Simulation summary

Task: estimate the DFT (r2SCAN) result for Ti₃MoCo₂Cu₂ in P4mm, no. 99.
Answer: mean atomic volume 13.4 Å^3/atom

Task: estimate the DFT (r2SCAN) result for V₂Os in P-3m1, no. 164.
Answer: lattice parameter a 4.160 angstrom, cell length c 2.684 angstrom, D_calc 12.06 g/cm3 and nearest-neighbor distance averaged over all atoms 2.558 angstrom

Task: estimate the rev-vdW-DF2 result for Bi₃GaS₃Te₃ in Pm, no. 6 (cell parameters taken from Bi₃SbS₃Te₃).
Answer: direction-averaged hole mass m_h (harmonic mean) 0.507 m0

Q: What does HISS+SOC give for Cs₂K₄I₅Br in Amm2, no. 38 (+5.4% [001]/[010] shear strain)?
A: The electron band mass is 0.37 m0.

Task: estimate the SevenNet-0 (machine-learned potential) result for Fe₂MnPdNi₄ in P4/mmm, no. 123.
Answer: ΔH_f 0.01 eV/atom

Q: What does PET-OMat-S (machine-learned potential) give for MgZnSSe in P63mc?
A: The mean atomic volume is 23.4 Å^3/atom.

Task: estimate the hybrid DFT (HSE06) result for K2Pb2AsP in R3m.
Answer: calculated energy band gap 0.70 eV

Q: What does r2SCAN+rVV10 give for MoPt₂Te₆ in C2/m, no. 12?
A: The mean atomic volume is 26.3 Å^3/atom.

Task: estimate the DFT (PBEsol) result for In₂PbFeCl₆ in R-3, no. 148 (-1.6% uniaxial strain parallel to [11-20]).
Answer: cell length c 16.85 angstrom, D_calc 4.350 g/cm3, nearest-neighbor distance averaged over all atoms 2.595 angstrom, shortest In nearest-neighbour distance 3.082 angstrom, distance from indium to the furthest atom in its first coordination sphere 3.201 angstrom and average lateral strain 0.746 %

Q: What does DFT (r2SCAN) give for CaAl₂As₂ in R-3m, no. 166?
A: The ΔH_f is -0.83 eV/atom.

Measurements on Ar (Fm-3m) find a band gap of 13.85 eV (solid, exciton series limit, solidified gas, electron energy loss).
Task: estimate the HSE06+D3 result for fcc Ar in Fm-3m.
Answer: calculated energy band gap 10.19 eV

Q: What does rev-vdW-DF2 give for Nb2MoWSe8 in Pm (-2% biaxial strain in the (001) plane)?
A: The calculated energy band gap is 0.00 eV.

Task: estimate the DFT (PBEsol) result for PbWO₃ in Cmmm, no. 65.
Answer: mean atomic volume 12.7 Å^3/atom

Task: estimate the hybrid DFT (HSE06) result for MnIr3Al2 in P-3m1 (remark: doubtful: it includes the strain energy of another functional's geometry).
Answer: ΔH_f -0.97 eV/atom

Q: What does PET-OMat-S (machine-learned potential) give for Rb₅LiSbAs in R3m, no. 160?
A: The Hill shear modulus is 4.93 GPa, the Young's modulus (Voigt–Reuss–Hill average) is 12.96 GPa, the C11 is 22.02 GPa, the C12 is 10.57 GPa, the C13 is 2.96 GPa and the C33 is 27.51 GPa.

Q: What does DFT (PBEsol) give for Ac2O3 in P-3m1 (-3% biaxial strain in the (0001) plane, other dimensions held)?
A: The electron band mass is 0.85 m0.